Computed values

Task: estimate the PET-OMat-S (machine-learned potential) result for a substitutional Al impurity at the B site in La2Pd6B [R-3m] (1 in 4).
Answer: substitutional energy -1.26 eV

Task: estimate the r2SCAN+D4+SOC result for a substitutional Br impurity at the Cl site in Hg3As2Cl2 [P-1] (1 in 10) (remark: doubtful: it includes the strain energy of another functional's geometry).
Answer: substitutional energy 0.19 eV

Q: What does TM give for a substitutional Sn impurity at the vanadium site in gamma-VH2 (1 in 16) (remark: doubtful: it includes the strain energy of another functional's geometry)?
A: The substitutional energy is 4.51 eV.

Q: What does GGA-PBEsol give for C substituting for P (site 1 of 3) in Ta5NbAs3P3 [P3m1] (1 in 9)?
A: The substitutional energy is 2.31 eV.

Q: What does AM05 give for a substitutional K impurity at the La site in Mg9LaY2 [R-3m] (1 in 4) (remark: doubtful: it includes the strain energy of another functional's geometry)?
A: The substitutional energy is 1.15 eV.

Task: estimate the r2SCAN+rVV10+SOC result for a substitutional Pb impurity at the In site (11-fold site) in Sc3Ni2In4 [P-6] (1 in 12) (remark: doubtful: it includes the strain energy of another functional's geometry).
Answer: substitutional energy 0.32 eV

Task: estimate the r2SCAN+SOC result for a substitutional Ga impurity at the Ge site in wurtzstannite Cu2CdGeS4 (1 in 4).
Answer: substitutional energy -0.79 eV

Task: estimate the optB86b-vdW result for Na substituting for Ti in ilmenite-type ZnTiO3 [R-3] (1 in 8) (remark: doubtful: it includes the strain energy of another functional's geometry).
Answer: substitutional energy 10.22 eV

Q: What does mBEEF give for a substitutional Ga impurity at the Al site in B2 PdAl [Pm-3m] (1 in 16)?
A: The substitutional energy is 0.81 eV.

Q: What does GGA-PBEsol give for a substitutional Rh impurity at the Au site in L12-ordered Au3Cu (1 in 24) (remark: doubtful)?
A: The substitutional energy is 0.13 eV.

Q: What does r²SCAN give for a substitutional P impurity at the Se site (site 2 of 3) in Cd6S2Se3Te [Cm] (1 in 9)?
A: The substitutional energy is 2.16 eV.

Task: estimate the PET-OMAD-S (machine-learned potential) result for Bi substituting for Mg in rock-salt MgSe [Fm-3m] (1 in 16).
Answer: substitutional energy 2.68 eV

Q: What does TM give for Hg substituting for Na in NaTlO2 [P63/mmc] (1 in 8) (remark: doubtful: it includes the strain energy of another functional's geometry)?
A: The substitutional energy is 2.46 eV.

Q: What does vdW-DF-C09 give for a substitutional As impurity at the Se site in ordered GeS0.5Se0.5 [P3m1] (1 in 9) (remark: doubtful: it includes the strain energy of another functional's geometry)?
A: The substitutional energy is 0.74 eV.

Task: estimate the r²SCAN result for a substitutional Zn impurity at the Au site in Zr4AuSnC2 [P-6m2] (1 in 4) (remark: doubtful).
Answer: substitutional energy 0.62 eV

Task: estimate the r2SCAN+D3(BJ)-ATM result for Mo substituting for Ta in Ca2Ta2O7 [C2/m] (1 in 6).
Answer: substitutional energy 3.68 eV

Task: estimate the mBEEF result for a substitutional Sb impurity at the Te site in CuHg2GaTe4 [I-42m] (1 in 16) (remark: doubtful: it includes the strain energy of another functional's geometry).
Answer: substitutional energy 0.76 eV

Task: estimate the BEEF-vdW result for Pt on a lattice site in Nb (1 in 32).
Answer: substitutional energy -1.63 eV

Task: estimate the HSE result for Cd substituting for Sb in TiPd5Sb [P4/mmm] (1 in 4).
Answer: substitutional energy 0.04 eV

Q: What does PET-OMat-S (machine-learned potential) give for a substitutional Sn impurity at the Ga site (site 2 of 3) in Ga5AlSb6 [Pmm2] (1 in 10)?
A: The substitutional energy is 0.63 eV.

Task: estimate the SevenNet-0 (machine-learned potential) result for a substitutional Hf impurity at the Mg site in post-perovskite MgGeO3 [Cmcm] (1 in 6).
Answer: substitutional energy -1.55 eV

Q: What does PET-OMAD-S (machine-learned potential) give for a substitutional Ga impurity at the Ge site (site 3 of 3) in Sn3Ge3Se2Te4 [P1] (1 in 6) (remark: doubtful: it includes the strain energy of another functional's geometry)?
A: The substitutional energy is -0.25 eV.

Q: What does GGA-PBEsol give for a substitutional Bi impurity at the Te site (site 1 of 3) in ordered Hg0.25Zn0.75Te [Pmn2_1] (1 in 16)?
A: The substitutional energy is 1.64 eV.

Task: estimate the PET-OMat-S (machine-learned potential) result for a substitutional Ca impurity at the Sr site in SrPtPd2As [C2/m] (1 in 6).
Answer: substitutional energy 0.01 eV